Computed values

According to HSE06, the (010) facet of Hg2SnCs2Te4 (space group C2/m) (9.4 Å thick layer) has a surface energy per unit area of 0.15 J m⁻².
According to HSE06, the (10-10) facet of Sc2S (space group P63/mmc) (5.9 Å thick layer) has a calculated Eg of 0.00 eV.
According to optB86b-vdW, Ni3MnTeSe3 (space group R3m) has a N(E) within ~0.4 eV of EF of 0.662 states/eV per atom.
At the HSE06 level, a neutral Sc-site vacancy (VSc) (8-fold site) in InAgPd2Sc4 (space group R-3m) (supercell size: 32 atoms) shows a N(E) within ~0.4 eV of EF of 0.510 states/eV per atom.
At the MS-B86bl level, In4Sr2O7N (space group P1) (distant dopant pair) shows a total magnetic moment per cell of 2 Bohr magnetons and a maximum atom-resolved spin moment of 0.543 Bohr magnetons.
At the r²SCAN level, a neutral Cs-site vacancy (VCs) in MgLiCsS2 (space group I-4m2) (supercell size: 25 atoms) shows a mean radial displacement of the defect's first coordination shell (positive outward) of -0.034 Å and a maximum host-atom displacement of 0.209 Å.
According to HSE06, a neutral Mg-site vacancy (VMg) (next to 4 S) in Zn2Mg2S3Se (space group Pm) (relative to the pure elements, supercell of 32 atoms) (remark: doubtful: it includes the strain energy of another functional's geometry) has a formation enthalpy of 6.86 eV.
According to LDA, a neutral S interstitial in Y2CS (space group R-3m) (28-atom cell, from the pure elements) (remark: doubtful: it includes the strain energy of another functional's geometry) has a formation enthalpy of 0.29 eV.
According to GW (G0W0@r2SCAN), rock-salt GaN (space group Fm-3m) has a calculated Eg of 1.71 eV. When GaN (adamantine) is measured, the band gap is 3.4 eV (300 K).
According to r2SCAN+D4, the (100) facet of Al2Ag2La (space group I4/mmm) (9.0 Å thick layer) has an E_vac − EF of 3.77 eV.
At the PBEsol level, Sn2HgBi2 (space group P4/mbm) shows a V/N of 29.2 Å³/atom.
At the r2SCAN+rVV10 level, a neutral Mo-on-Se antisite defect (MoSe) (site 2 of 2) in MoW3S4Se2Te2 (space group P3m1) (supercell size: 36 atoms) shows a mean radial displacement of the defect's first coordination shell (positive outward) of -0.150 Å and a maximum host-atom displacement of 0.150 Å.
At the r²SCAN level, Co2Hf3Si3 (space group Cmcm) shows a V/N of 14.9 Å³/atom.
According to LDA, the (100) facet of SnBe2GeP4 (space group I-4) (10.5 Å thick layer) (remark: doubtful: the cells may differ in a second way, such as a distortion that only some of them made, so their differences needn't come from the stated change) has a VBM depth below vacuum of 5.04 eV.
At the HSE06 level, Zn2BaSb2 (space group P4/nmm) (remark: doubtful: it includes the strain energy of another functional's geometry) shows an E_f of -0.55 eV/atom.
At the r²SCAN level, the (11-20) surface of CuGaTe2 (space group P3m1) (8.5 Å film) shows a surface energy per unit area of 0.25 J m⁻².
At the r²SCAN level, the (11-20) facet of CuAu3Mg4 (space group R-3m) (9.1 Å thick layer) shows a calculated Eg of 0.00 eV.
According to r²SCAN, Pt5Ni3Si8 (space group Pm) has a unit cell dimension a of 5.445 Å, a b-axis length of 3.496 Å and a c-axis length of 11.69 Å.
At the PET-OMAD-S (machine-learned potential) level, a Hf-on-Sc substitution (HfSc) (site 2 of 5) in Sc2Te3 (space group P-1) (substitution level 1/16) shows a substitutional energy of 0.94 eV.
According to r²SCAN, RhLa6Sb2 (space group P31m) has a unit cell dimension a of 8.749 Å and a c-axis length of 4.228 Å.
At the r²SCAN level, a Pb-on-Ga substitution (PbGa) in AlGaB2As4 (space group Amm2) (substitution level 1/4) shows a substitutional energy of 2.77 eV.
At the vdW-DF3-opt1 level, the (11-20) surface of CsTlZn2Sb2 (space group P-3m1) (6.8 Å film) shows a conduction band minimum below the vacuum level of 3.29 eV.
According to optPBE-vdW, a Se-on-Nb substitution (SeNb) in NbKO3 (space group Amm2) (substitution level 1/6) (remark: doubtful: it includes the strain energy of another functional's geometry) has a substitutional energy of 9.18 eV.
According to PET-MAD-S 1.6 (machine-learned potential), the (110) surface of Hf2TaAu (space group P4/mmm) (11.8 Å film) has a surface energy per unit area of 1.97 J m⁻².
At the PBEsol level, a neutral Mn vacancy in MnCoPdNi (space group P42/mmc) (32-atom cell) shows a N(E) within ~0.4 eV of EF of 1.351 states/eV per atom, a spin polarization P close to the Fermi level of -14.23 %, a total magnetic moment per cell of 41.78 Bohr magnetons and a maximum atom-resolved spin moment of 3.272 Bohr magnetons.
At the CHGNet 0.3.0 (machine-learned potential) level, RuY7O12 (space group P1) (dopant pair: middle) (remark: doubtful: the cell isn't fully relaxed) shows a pairwise interaction energy ΔE_int (positive = repulsive) of 0.453 eV.
According to PBEsol, the (110) facet of Ca5S4Se (space group C2/m) (7.6 Å thick layer) has a calculated smallest valence-to-conduction band gap at the same k-point of 2.171 eV.
At the r²SCAN level, a Sb-on-Bi substitution (SbBi) in BiSn3Cu4 (space group Pmm2) (substitution level 1/4) shows a substitutional energy of -0.32 eV.
At the PBEsol level, a Pt-on-Cr substitution (PtCr) in Cr2MgO4 (space group I41/amd) (substitution level 1/8) shows a unit cell dimension a of 5.965 Å, a c-axis length of 8.197 Å, a doped-site bond distance d_avg, averaged over the 6 nearest neighbours of 2.114 Å and a lattice volume change on a per-atom basis of 2.328 %.
According to r2SCAN+rVV10, a 2D slab of Nb3Te2 (space group I4/mmm) (1-layer slab) (remark: doubtful: it includes the strain energy of another functional's geometry) has an E_f of -0.34 eV/atom.
At the HSE06 level, the (11-20) facet of Ga4CoRh2La (space group R-3m) (4.2 Å thick layer) (remark: doubtful: it includes the strain energy of another functional's geometry) shows a surface energy per unit area of 1.39 J m⁻².
According to HISS, Mg2BaSi2 (space group I4/mmm) has a N(E) within ~0.4 eV of EF of 0.142 states/eV per atom.